{"compound": "NaHg2GaS4", "space_group": "I-42m", "method": "revTPSS", "theoretical bandgap [eV]": 0.87}